Calculated properties

[r2SCAN] ZrTiCr2Fe2 (Cm, No. 8): number of electrons in occupied 3d states per Fe atom = 6.7, occupied Fe 3d band center relative to the Fermi level = -2.49 eV
[r2SCAN+U] Sr3V2O6 (P-1, No. 2): net magnetization = 0.0 μ_B/atom
[r2SCAN] Hf2Zr (I4/mmm, No. 139): resistivity–mean free path product along the worst axis = 9.49 ×10⁻¹⁶ Ω m²
[r2SCAN+U shifted to the HSE06 gap] Mg2MnSbO6 (P1, No. 1): refractive index n at 61° from [100] (λ = 589 nm) = 1.90, n(589 nm) at 21° from c = 2.05, refractive index n at 35° from [100] (λ = 589 nm) = 2.08
[r2SCAN] CaPtNpO6 (P-31c, No. 163): distance to the convex hull = 33 meV per atom, atomisation energy per atom = 5.58 eV atom⁻¹, D_calc = 7.59 g/cm^3, ΔE_f with SOC = -2.384 eV atom⁻¹
[r2SCAN] ScPt7Ge2 (I4/mmm, No. 139): average interband ε₂ between 800 and 2500 nm = 32
[r2SCAN shifted to the HSE06 gap+SOC] TlLaI (R-3m): calculated absorption onset relative to the band gap = 0.57 eV, energy at which direct absorption first reaches 10 per micrometre = 1.38 eV, α at 589 nm (direct transitions only) = 35 per μm, η_max of an ideal 0.5 μm thick solar cell (direct transitions only) = 7.4 %
[r2SCAN] Ca2Ni4Sn3Ge (P-4m2, No. 115): interband imaginary permittivity ε″ at 3 eV = 7.5, interband imaginary permittivity ε″ at 5 eV = 6.6